Compound; Space group; System; Functional; Remark; Result
PbV2O6; C2/m; -; r²SCAN+rVV10; -; "distance between the nearest vanadium and oxygen atoms 1.63 Å; distance between the nearest lead and oxygen atoms 2.41 Å"
La3Si2O8Cl; C2/c; electrons; r²SCAN+SOC; The electrons are so heavy that they may hop rather than move in bands, which the calculation assumes; "Seebeck coefficient at room temperature and a carrier concentration of 1e+18 cm⁻³ -804 μV/K; Seebeck coefficient at room temperature and a carrier concentration of 1e+19 cm⁻³ -606 μV/K; Seebeck coefficient at room temperature and a carrier concentration of 1e+20 cm⁻³ -407 μV/K; Seebeck coefficient at room temperature and a carrier concentration of 1e+21 cm⁻³ -206 μV/K"
VSb3Se8; R-3m; -; r²SCAN+rVV10; without LO-TO splitting; maximum zone-center phonon frequency (no LO-TO splitting) 273 1/cm
NaFeAs; P4/nmm; -; DFT (r2SCAN); -; "root-mean-square displacement of Na along one axis at 0 K 0.069 Å; root-mean-square displacement of Fe along one axis at 0 K 0.045 Å; root-mean-square displacement of As along one axis at 0 K 0.042 Å"
Li4Be3(AsO4)3Cl; P-43n; -; DFT (r2SCAN); -; "average on-site IFC (Li) 62 N/m; average on-site IFC (Be) 260 N/m; average on-site IFC (As) 847 N/m; average on-site IFC (O) 312 N/m; average on-site IFC (Cl) 42 N/m"
LaRu2Ge2; I4/mmm; -; DFT (r2SCAN); -; "a-axis thermal pressure coefficient at room temperature 2.9 MPa/K; ∂Pb/∂T at constant strain at room temperature 2.9 MPa/K; compressive thermal stress along c per unit temperature rise in a fixed cell at room temperature 3.0 MPa/K"
Heusler Cu2TiIn; Fm-3m; -; DFT (r2SCAN); -; "largest phonon frequency in the Brillouin zone 251 1/cm; ⟨ωph⟩ 153 1/cm; Debye temperature from the first moment of the phonon density of states 294 K; widest gap in the phonon density of states 14 1/cm; zero-point energy 28.5 meV per atom; constant-volume specific heat capacity at 298 K 0.327 kJ/(kg K)"
Li3FeF6; Pna21; -; hybrid DFT (HSE06); -; "ε_inf 2.16; refractive index 1.47; refractive index anisotropy (Δn) 0.034; sub-bandgap reflectance 0.036; electronic contribution to the polarizability 6.70 Å³ per formula unit"
CuGaCr4Se8; F-43m; at a temperature of 300 K; DFT (r2SCAN); -; "percentage ratio of third-order to harmonic forces under classical thermal sampling 17; four-phonon scattering as a percentage of all scattering of heat-carrying phonons 6; percentage of κ_lat carried by phonon coherences 2"
KCuHfS3; Cmcm; -; DFT (r2SCAN); -; "lattice vibrational free energy at 50 K 34 meV per atom; lattice vibrational free energy at 100 K 30 meV per atom; lattice vibrational free energy at 200 K 11 meV per atom; lattice vibrational free energy at 298 K -18 meV per atom; lattice vibrational free energy at 600 K -149 meV per atom; lattice vibrational free energy at 1000 K -383 meV per atom"
CsNdP4O12; P21; -; DFT (r2SCAN); signs depend on the cell's orientation; "piezo constant e14 0.05 C/m²; piezo constant e16 0.08 C/m²; piezo constant e21 0.07 C/m²; piezo constant e22 0.03 C/m²; piezo constant e23 -0.02 C/m²; piezo constant e25 -0.01 C/m²"
TlCr3S5; C2/m; at 300 K; DFT (r2SCAN); -; "percentage ratio of third-order to harmonic forces under classical thermal sampling 16; four-phonon scattering as a percentage of all scattering of heat-carrying phonons 18; percentage of κ_lat carried by phonon coherences 7"
AgHg2InTe4; I-42m; holes; r²SCAN+SOC; The undoped crystal's own electrons and holes change the coefficient by 10 μV/K or more up to 10¹⁹ per cm³ at 300 K, up to 10¹⁹ at 600 K and up to 10²⁰ at 900 K, and the second set's often at heavier doping and lower temperature too. Those values, of which some even have their sign reversed, hang on the gap, and on giving electrons and holes the same relaxation time. r2SCAN usually makes a gap too narrow. HSE06 gives these bands a gap of 0.25 eV; "maximum S²σ/τ at 600 K for abs(S) ≥ 100 μV/K 14 ×10¹⁰ W/(m K² s); maximum S²σ/τ at 900 K for abs(S) ≥ 100 μV/K 29 ×10¹⁰ W/(m K² s)"
stillwellite-type SrBAsO5; -; -; DFT (r2SCAN); -; "distance between the nearest boron and oxygen atoms 1.44 Å; distance between the nearest arsenic and oxygen atoms 1.65 Å; distance between the nearest strontium and oxygen atoms 2.47 Å"
SrCa6O(PO4)4; R-3m; -; DFT (r2SCAN); -; calculated minimum direct band gap 4.89 eV
Mg2Sc3CrS8; R-3m; -; DFT (r2SCAN); -; "average on-site IFC (Mg) 103 N/m; average on-site IFC (Sc) 142 N/m; average on-site IFC (Cr) 154 N/m; average on-site IFC (S) 127 N/m"
Ag3AsO4; C2/c; -; DFT (r2SCAN); -; "root-mean-square displacement of Ag along one axis at 298 K 0.147 Å; root-mean-square displacement of As along one axis at 298 K 0.113 Å; root-mean-square displacement of O along one axis at 298 K 0.139 Å"
α-Tb2S3; -; at a temperature of 600 K; DFT (r2SCAN); -; "frequency below which phonons contribute 50% of κL in 100 nm grains 58 1/cm; frequency below which phonons contribute 90% of κL in 100 nm grains 136 1/cm"
wurtzite BeSe; -; -; DFT (r2SCAN); -; "ν of the strongest IR band 498 1/cm; intensity of the strongest IR band 588 km/mol; total integrated IR intensity 922 km/mol; highest longitudinal-optic (LO) polar mode frequency 573 1/cm"
SrAl2O4; Ama2; holes; r²SCAN+SOC; -; "Seebeck coefficient at room temperature and a carrier concentration of 1e+18 cm⁻³ 705 μV/K; Seebeck coefficient at room temperature and a carrier concentration of 1e+19 cm⁻³ 508 μV/K; Seebeck coefficient at room temperature and a carrier concentration of 1e+20 cm⁻³ 314 μV/K; Seebeck coefficient at room temperature and a carrier concentration of 1e+21 cm⁻³ 142 μV/K"
BaSb3; C2/m; -; r²SCAN+SOC; The undoped crystal's own electrons and holes change the coefficient by 10 μV/K or more up to 10²⁰ per cm³ at 300 K, up to 10²⁰ at 600 K and up to 10²¹ at 900 K, and the second set's often at heavier doping and lower temperature too. Those values, of which some even have their sign reversed, hang on the overlap, and on giving electrons and holes the same relaxation time. r2SCAN can close a real gap. HSE06 gives these bands no gap; "relaxation-time-normalized conductivity at room temperature (undoped, third-highest principal value) 17 ×10¹⁸ per Ω m s; relaxation-time-normalized conductivity at 600 K (undoped, third-highest principal value) 19 ×10¹⁸ per Ω m s; relaxation-time-normalized conductivity at 900 K (undoped, third-highest principal value) 21 ×10¹⁸ per Ω m s"
Sr2LaRuO6; P21/c; -; DFT (r2SCAN); -; "Ru a-axis RMS displacement at 298 K 0.059 Å; rms displacement of Ru along the b axis at 298 K 0.058 Å; u_rms,∥c(Ru, 298 K) 0.060 Å; O a-axis RMS displacement at 298 K 0.098 Å; rms displacement of O along the b axis at 298 K 0.097 Å; u_rms,∥c(O, 298 K) 0.101 Å"
SrRu2O6; P63/mcm; -; DFT (r2SCAN); -; "centroid of the Sr-projected phonon DOS 125 1/cm; centroid of the Ru-projected phonon DOS 252 1/cm; centroid of the O-projected phonon DOS 435 1/cm"
BiMgRuO6; P-31c; at 300 K; DFT (r2SCAN); -; "phononic part of the thermal conductivity 4.7 W m⁻¹ K⁻¹; phonon thermal conductivity of the isotopically pure crystal 4.7 W m⁻¹ K⁻¹; lattice thermal conductivity κL for 100 nm grains 3.2 W m⁻¹ K⁻¹; phonon thermal diffusivity 1.8 mm²/s; isochoric heat capacity Cv 2.67 MJ/(m³ K); heat-capacity-weighted phonon–phonon linewidth in per cent of frequency 2.4"